Calculated properties

Within PBE0, the nitrogen-nitrogen pair (N_i–N_i) in wurtzite aluminum nitride is found to have a transition level ε(+2/+1) measured from the VBM of 2.44 eV, a transition level ε(+1/0) measured from the VBM of 3.07 eV, a transition level ε(0/−1) measured from the VBM of 3.79 eV and a transition level ε(−1/−2) measured from the VBM of 3.83 eV.
C on O's site in BaAu2O4 (space group I41/a) was studied in r2SCAN with HSE06 band edges (remark: further charges may be stable), where its transition level ε(0/−1) measured from the VBM equals 2.22 eV, its transition level ε(0/−1) measured down from the CBM equals 0.88 eV, its transition level ε(−1/−2) measured from the VBM equals 2.71 eV and its transition level ε(−1/−2) measured down from the CBM equals 0.39 eV.
Within DD-RSH-CAM, the hydrogen interstitial (H_i) in rhombohedral K2Pb(SO4)2 (potassium lead sulfate) (space group #166) is found to have a transition level ε(+1/−1) measured from the VBM of 5.59 eV and a transition level ε(+1/−1) measured down from the CBM of 2.52 eV.
Antisite bismuth on the sulfur sublattice (BiS) in bismuthinite (bismuth trisulfide) (site 4c at 0.21 0.25 0.31) was studied in HSE06 hybrid DFT (remark: further charges may be stable), where its transition level ε(+3/+1) measured from the VBM equals 1.10 eV, its transition level ε(+3/+1) measured down from the CBM equals 0.89 eV, its transition level ε(+1/−1) measured from the VBM equals 1.31 eV and its transition level ε(+1/−1) measured down from the CBM equals 0.68 eV.
Interstitial H in MgCd3O4 (space group P-43m) was studied in HSE06 hybrid DFT, where its transition level ε(+1/0) measured from the VBM equals 1.80 eV and its transition level ε(+1/0) measured down from the CBM equals 0.03 eV.
Lanthanum-site zirconium (ZrLa) in monoclinic La3AgO6 (space group #10) (site 2n at 0.39 0.5 0.23) was studied in DD-RSH-CAM (remark: further charges may be stable), where its transition level ε(+1/0) measured from the VBM equals 2.02 eV and its transition level ε(+1/0) measured down from the CBM equals 1.41 eV.
A zirconium interstitial (Zr_i) in triclinic Hf3ZrO8 (space group #2) was studied in HSE06 hybrid DFT, where its transition level ε(+1/0) measured from the VBM equals 4.43 eV, its transition level ε(+1/0) measured down from the CBM equals 1.08 eV, its transition level ε(0/−1) measured from the VBM equals 5.19 eV, its transition level ε(0/−1) measured down from the CBM equals 0.32 eV, its transition level ε(−1/−2) measured from the VBM equals 5.23 eV and its transition level ε(−1/−2) measured down from the CBM equals 0.28 eV.
Interstitial Li in Li3HoSb2 (space group P-3m1) was studied in HSE06 hybrid DFT (remark: 4f levels left out), where its transition level ε(+1/0) measured from the VBM equals 0.14 eV and its transition level ε(+1/0) measured down from the CBM equals 0.00 eV.
Tm on Sr's site in Ba5SrO6 (space group C2/m) was studied in HSE06 hybrid DFT (remark: 4f levels left out), where its transition level ε(+1/0) measured from the VBM equals 3.48 eV and its transition level ε(+1/0) measured down from the CBM equals 0.00 eV.
Within HSE06 hybrid DFT, scandium-site zirconium (ZrSc) in orthorhombic SrSc2S4 (space group #62) (site 4c at 0.08 0.25 0.9) (remark: further charges may be stable) is found to have a transition level ε(+1/0) measured from the VBM of 2.15 eV and a transition level ε(+1/0) measured down from the CBM of 0.18 eV.
Within DD-RSH-CAM, Sn on Bi's site in CaBi2Ta2O9 (space group Cmc21) is found to have a transition level ε(+1/−1) measured from the VBM of 2.96 eV and a transition level ε(+1/−1) measured down from the CBM of 2.04 eV.
Within r2SCAN with HSE06 band edges, vanadium-site silicon (Si_V) in monoclinic TaVO5 (space group #14) (site 4e at 0.15 0.74 0.56) (remark: further charges may be stable) is found to have a transition level ε(0/−1) measured from the VBM of 0.94 eV and a transition level ε(0/−1) measured down from the CBM of 2.67 eV.
Within HSE06 hybrid DFT, antisite copper on the silicon sublattice (CuSi) in wurtzite-stannite Cu2CdSiSe4 (remark: further charges may be stable) is found to have a transition level ε(0/−1) measured from the VBM of 0.38 eV, a transition level ε(0/−1) measured down from the CBM of 1.19 eV, a transition level ε(−1/−2) measured from the VBM of 0.95 eV and a transition level ε(−1/−2) measured down from the CBM of 0.62 eV.
Selenium-site nitrogen (NSe) in trigonal Sr2Zn2O2SeS (space group #156) was studied in r2SCAN with HSE06 band edges (remark: further charges may be stable), where its transition level ε(0/−1) measured from the VBM equals 0.97 eV and its transition level ε(0/−1) measured down from the CBM equals 2.13 eV.
Within HSE06 hybrid DFT, Cl on O's site in ZnGa2O4 (space group Imma) (site 8i at 0.24 0.25 1.0) is found to have a transition level ε(+1/0) measured from the VBM of 3.34 eV and a transition level ε(+1/0) measured down from the CBM of 0.03 eV.
Within r2SCAN+rVV10 with HSE06 band edges, tungsten-site niobium (NbW) in tetragonal WOF4 (tungsten oxide tetrafluoride) (space group #79) (remark: further charges may be stable) is found to have a transition level ε(0/−1) measured from the VBM of 2.53 eV and a transition level ε(0/−1) measured down from the CBM of 3.75 eV.
The yttrium-yttrium pair (YTi–YTi) in anatase (titania) was studied in r2SCAN meta-GGA, where its transition level ε(0/−1) measured from the VBM equals 0.19 eV and its transition level ε(−1/−2) measured from the VBM equals 0.41 eV.
Within r2SCAN with HSE06 band edges, zinc-site vanadium in orthorhombic Y2ZnS4 (space group #62) (remark: further charges may be stable) is found to have a transition level ε(0/−1) measured from the VBM of 3.14 eV and a transition level ε(0/−1) measured down from the CBM of 0.24 eV.
Within r2SCAN meta-GGA, W on Hf's site next to Zr on Hf's site in monoclinic HfO2 (space group P21/c) (remark: some electrons of W_Hf–Zr_Hf(-3) may be the host's own) is found to have a transition level ε(−1/−3) measured from the VBM of 4.47 eV.
Within HSE06 hybrid DFT, oxygen-site sulfur (SO) in monoclinic Pb4O(BO3)(PO4) (space group #14) (site 4e at 0.21 0.72 0.16) is found to have a transition level ε(+4/+2) measured from the VBM of 0.74 eV, a transition level ε(+4/+2) measured down from the CBM of 3.17 eV, a transition level ε(+2/0) measured from the VBM of 0.93 eV and a transition level ε(+2/0) measured down from the CBM of 2.98 eV.
F on Se's site in Cs3B6H12Se4Br (space group P63mc) (site 6c at 0.23 0.77 0.6) was studied in HSE06 hybrid DFT, where its transition level ε(+1/−1) measured from the VBM equals 2.01 eV and its transition level ε(+1/−1) measured down from the CBM equals 3.61 eV.
Within HSE06 hybrid DFT, interstitial H in Zn3In2Se6 (space group R3) is found to have a transition level ε(+1/−1) measured from the VBM of 1.67 eV and a transition level ε(+1/−1) measured down from the CBM of 0.22 eV.
S vacancy in chalcopyrite CuAlS2 (space group I-42d) was studied in DD-RSH-CAM, where its transition level ε(+2/0) measured from the VBM equals 1.07 eV, its transition level ε(+2/0) measured down from the CBM equals 2.87 eV, its transition level ε(0/−1) measured from the VBM equals 2.82 eV, its transition level ε(0/−1) measured down from the CBM equals 1.12 eV, its transition level ε(−1/−2) measured from the VBM equals 3.89 eV and its transition level ε(−1/−2) measured down from the CBM equals 0.05 eV.
Within HSE06 hybrid DFT, a vacancy on the silicon sublattice (VSi) in monoclinic CdSiAsP (space group #9) (remark: further charges may be stable) is found to have a transition level ε(+2/+1) measured from the VBM of 0.54 eV, a transition level ε(+2/+1) measured down from the CBM of 1.28 eV, a transition level ε(+1/0) measured from the VBM of 0.65 eV, a transition level ε(+1/0) measured down from the CBM of 1.17 eV, a transition level ε(0/−2) measured from the VBM of 1.31 eV and a transition level ε(0/−2) measured down from the CBM of 0.51 eV.